r2SCAN meta-GGA predicts that a neutral I vacancy defect (site 1 of 2) in Sr4GeTeI2 in P2/m (32-atom simulation cell) has a net spin magnetisation per cell of 1 Bohr magnetons and a largest local spin magnetic moment μ_spin of 0.024 Bohr magnetons.

r2SCAN meta-GGA predicts that a neutral F vacancy defect (site 2 of 3) in CsSnF3 in Pnma (40-atom simulation cell) has a net spin magnetisation per cell of 1 Bohr magnetons and a largest local spin magnetic moment μ_spin of 0.102 Bohr magnetons.

HLE17 predicts that a Bi dopant on a Te site (6-fold site) in La2Te3MoO12 in Pnma (1 in every 12 substituted) has a net spin magnetisation per cell of 1 Bohr magnetons and a largest local spin magnetic moment μ_spin of 0.386 Bohr magnetons.

r2SCAN+rVV10 gives a Cr dopant on a Si site in β-Y2Si2O7 in C2/m (with 10% chromium) a net spin magnetisation per cell of 2 Bohr magnetons and a largest local spin magnetic moment μ_spin of 1.466 Bohr magnetons.

r2SCAN+rVV10 gives a Cl dopant on a Br site (next to 1 Fe) in Cs3FeBr5 in I4/mcm (1 in every 20 substituted) a net spin magnetisation per cell of 16 Bohr magnetons and a largest local spin magnetic moment μ_spin of 3.499 Bohr magnetons.

r2SCAN+D4 gives a neutral interstitial F atom in In8Se7S in P3m1 (48-atom simulation cell) (remark: doubtful: the moment doesn't fit the electron count, so bands are partly filled on this k-mesh) a net spin magnetisation per cell of 0.556 Bohr magnetons and a largest local spin magnetic moment μ_spin of 0.046 Bohr magnetons.

r2SCAN meta-GGA gives a Pt dopant on a Mn site in Ca2MnSbO6 in P2_1/m (1 in every 4 substituted) (remark: not the ground state) a net spin magnetisation per cell of 13 Bohr magnetons and a largest local spin magnetic moment μ_spin of 3.778 Bohr magnetons.

PBEsol+D3(BJ) predicts that a neutral Ga vacancy defect (site 2 of 2) in Ga2O3 in Ia-3 (40-atom simulation cell) has a net spin magnetisation per cell of 3 Bohr magnetons and a largest local spin magnetic moment μ_spin of 0.320 Bohr magnetons.